Simulation summary

BiTaO4 (Pnna), neutral Ta vacancy by r²SCAN => ΔM_tot per vacancy 1 Bohr magnetons
Zn2GaO2N (Cmc21), interstitial C by the study of a defect (r2SCAN, against HSE06's band edges) => E_f(defect) at E_F = (E_V + E_C)/2 for the most favorable chemical potentials 2.82 eV, interstitial formation energy at mid-gap (elemental reference) 2.82 eV
TbCl2F (C2/c, no. 15) by PBEsol => f-electron excitation energy to the unoccupied bands in the Hubbard-I approximation 4.9 eV
Ag2CdGeTe3Se (Cm, no. 8) by HSE06 => calculated E_g (direct) 0.56 eV, calculated E_g^SOC 0.39 eV
YAg3Te3 (R-3), neutral Te vacancy, Te-rich by r2SCAN+rVV10 => defect formation enthalpy ΔH_f 1.96 eV
YInO3 (yttrium indium oxide) (P6_3cm, no. 185) by an optimally tuned hybrid (PBE-based, with a spin-orbit correction) => calculated E_g,dir − E_g,fund (OT hybrid functional) 0.29 eV
AgZn2GaS4 (I-42m) by r2SCANh => magnetic moment per atom 0.00 μB/atom
Cs2Zn3S4 (Ibam, no. 72) by r2SCAN+rVV10 => ΔE_f -1.19 eV per atom
Y5Al2O2 (Imma, no. 74) by r²SCAN => bulk modulus K 74 GPa
beta-lithium gallium oxide by r²SCAN => conduction-band density of states effective mass 0.42 m_e, hole DOS mass 2.44 m_e, minimum CB to CB+1 separation ΔE_min around the CBM 3.13 eV, smallest principal value of the conduction-band effective mass tensor 0.41 m_e, electron effective mass in the heaviest direction 0.45 m_e, energy separation between the CBM and the opposite-spin conduction band edge 0.00 eV
Ba4VN4 (P-1, no. 2) by the study of doping limits (r2SCAN, against HSE06's band edges) => n-type doping limit below the conduction band minimum -0.05 eV, p-type pinning level E_pin − E_VBM -0.57 eV, lower of the n-type and p-type doping limits -0.57 eV
PdAlO2 (R-3m), (01-12) surface by r²SCAN => surface energy per unit area 1.31 J m-2